Task: estimate the MACE-MPA-0 (machine-learned potential) result for a neutral O vacancy (next to 1 Rh and 2 Ta) in RhTaO4 [P2/c] (48-atom cell, from the pure elements).
Answer: formation energy 3.80 eV

Q: What does DFT (r2SCAN) give for a neutral Te monovacancy (site 3 of 3) in a sheet of Ta2Te3 (supercell of 30 atoms)?
A: The density of states within about 0.4 eV of the Fermi level is 0.376 states/eV per atom.

Task: estimate the hybrid DFT (HSE06) result for the (110) facet of MoTaN [P4/nmm] (slab thickness = 10.8 Å) (remark: doubtful: it includes the strain energy of another functional's geometry).
Answer: surface energy 2.61 J/m2

Q: What does DFT-PBEsol give for the (100) facet of Zr2CSi [Pmn21] (slab thickness = 8.0 Å)?
A: The density of states within about 0.2 eV of the Fermi level is 0.396 states/eV per atom.

Q: What does PBEsol+DMFT give for the (10-11) facet of Mo2O3 [R-3c] (slab thickness = 9.7 Å)?
A: The largest lasting moment of a d shell in the paramagnet is 0.485 μB, the largest instantaneous moment of a d shell is 1.714 μB and the mass enhancement of the quasiparticles is 1.476.

Q: What does DFT (r2SCAN) give for the (010) facet of PdSrBa2 [Immm] (slab thickness = 6.1 Å)?
A: The density of states within about 0.2 eV of the Fermi level is 0.984 states/eV per atom.

Task: estimate the hybrid DFT (HSE06) result for the (100) facet of Mo4W5 [C2/m] (slab thickness = 9.4 Å).
Answer: work function 3.90 eV

Task: estimate the hybrid DFT (HSE06) result for Sr incorporated on the Ca sublattice in Ga4Ca [I4/mmm] (sublattice concentration 1/9).
Answer: density of states within about 0.4 eV of the Fermi level 0.208 states/eV per atom

Task: estimate the PBEsol+DMFT result for NbTaYGe2 [F222].
Answer: largest lasting moment of a d shell in the paramagnet 0.012 μB, largest instantaneous moment of a d shell 1.696 μB and mass enhancement of the quasiparticles 1.028

Q: What does r2SCAN+SOC give for the (100) facet of CuGd2O4 [I4/mmm] (slab thickness = 3.9 Å)?
A: The net magnetic moment is 2.14 μB/atom.

Task: estimate the MACE-MPA-0 (machine-learned potential) result for a neutral N monovacancy (4-fold site) in Al3NP2 [P3m1] (36-atom simulation cell, with respect to the elemental phases).
Answer: formation energy 3.30 eV

Task: estimate the DFT (r2SCAN) result for Sb incorporated on the Pb sublattice (6-fold site) in Pb2Rh3S2 [R-3m] (sublattice concentration 1/8) (remark: doubtful: the average over energy may be far from the value at the Fermi level itself, and can even change the other way).
Answer: density of states within about 0.4 eV of the Fermi level 0.523 states/eV per atom

Q: What does WC give for the (110) facet of ordered Sr0.2Ca0.8S [C2/m] (slab thickness = 11.4 Å) (remark: doubtful: it includes the strain energy of another functional's geometry)?
A: The surface energy is 1.16 J/m2.

Q: What does rev-vdW-DF2 give for ZrHfI3BrCl2 [P1]?
A: The formation energy is -1.52 eV/atom.

Q: What does r2SCAN+SOC give for AuPd5Sr8 [I-4]?
A: The density of states within about 0.4 eV of the Fermi level is 0.464 states/eV per atom.

Q: What does DFT-PBEsol give for a neutral In monovacancy (next to 4 Sb) in Al3In3PSb5 [P3m1] (supercell of 36 atoms)?
A: The computed gap between filled and empty levels is 0.000 eV.

Task: estimate the MACE-MPA-0+D3(BJ) (machine-learned potential) result for Ir4Sb4TeS3 [R3].
Answer: shear modulus (Hill average) 80.93 GPa, Young's modulus (Hill average) 207.9 GPa, highest zone-centre vibration of the computed cell 321.3 cm⁻¹, energy of mixing from IrSbTe and IrSbS in the P213 structure 42.59 meV/atom, Poisson's ratio (Hill average) 0.284 and longitudinal speed of sound in a polycrystal 5.039 km/s

Task: estimate the DFT (LDA) result for a two-dimensional (2D) nanosheet of Bi2Te3-type In2Te3 [R-3m] (2-layer).
Answer: computed band gap 0.00 eV
In the lab, bulk In2Te3 (sphalerite, high-temperature, F-43m) shows a band gap of 1.0 eV (298 K, approximate).

Q: What does hybrid DFT (HSE06) give for the (100) facet of In2ZnRh2 [P4/mbm] (slab thickness = 6.5 Å)?
A: The density of states within about 0.2 eV of the Fermi level is 0.607 states/eV per atom.

Q: What does AM05 give for CuCo2Si2 [P4/mbm]?
A: The density of states within about 0.4 eV of the Fermi level is 0.343 states/eV per atom.

Q: What does v2-sregTM give for the (110) facet of GaPdZr2 [P4/mmm] (slab thickness = 10.7 Å)?
A: The density of states within about 0.2 eV of the Fermi level is 0.828 states/eV per atom.

Q: What does DFT-PBEsol give for a neutral Al-on-Sn antisite in Sr3Al2SnGe [Imm2] (35-atom cell, from the pure elements)?
A: The formation energy is 1.21 eV.

Q: What does hybrid DFT (HSE06) give for the (11-20) facet of In4Ag2RhBa [R-3m] (slab thickness = 6.9 Å) (remark: doubtful: it includes the strain energy of another functional's geometry)?
A: The surface energy is 0.67 J/m2.

Task: estimate the rev-vdW-DF2 result for Nb3Te2 [I4/mmm].
Answer: density of states within about 0.4 eV of the Fermi level 0.562 states/eV per atom